MACE-MPA-0 (machine-learned potential) predicts that CoNiSi4 (Pmmn) (+1.5% biaxial strain in the (100) plane) has a ΔE vs. the undeformed cell of 5.261 meV per atom and a half-trace of the in-plane stress tensor (compression negative) of 4.100 GPa.
DFT (PBEsol) predicts that Be3Zn3S4Te2 (P3m1) (+1.5% biaxial strain in the (0001) plane) has a ΔE vs. the undeformed cell of 3.994 meV per atom and a half-trace of the in-plane stress tensor (compression negative) of 2.260 GPa.
DFT (r2SCAN) gives In3Ga4Sb3As4 (R3m) (-3% biaxial strain in the (10-10) plane, other dimensions held) a ΔE vs. the undeformed cell of 23.49 meV per atom and a half-trace of the in-plane stress tensor (compression negative) of -4.733 GPa.
PET-MAD-S 1.6 (machine-learned potential) gives Hg2Cd2S3Se (Pm) (-0.75% biaxial strain in the (010) plane) a ΔE vs. the undeformed cell of 0.677 meV per atom and a half-trace of the in-plane stress tensor (compression negative) of -0.542 GPa.
DFT (PBEsol) gives GaInBa2O5 (Cm) (+0.5% biaxial strain in the (001) plane) a ΔE vs. the undeformed cell of 0.309 meV per atom and a half-trace of the in-plane stress tensor (compression negative) of 0.757 GPa.
PET-OMat-S (machine-learned potential) predicts that Sn6Ag2AuPd (P2) (+0.8% uniaxial strain along [100]) (remark: doubtful: it relaxed to a cell whose proportions differ from the given one's by over 8%) has a ΔE vs. the undeformed cell of 0.085 meV per atom and an axial stress under uniaxial loading (tensile positive) of 0.167 GPa.
PET-OMat-S (machine-learned potential) predicts that GaZnCuIr (I-4m2) (+2.4% biaxial strain in the (001) plane, other dimensions held) has a ΔE vs. the undeformed cell of 15.36 meV per atom and a half-trace of the in-plane stress tensor (compression negative) of 6.882 GPa.
DFT (PBEsol) gives SnHgCu2Se2S2 (Fmm2) (-0.8% biaxial strain in the (001) plane) a ΔE vs. the undeformed cell of 0.656 meV per atom and a half-trace of the in-plane stress tensor (compression negative) of -0.535 GPa.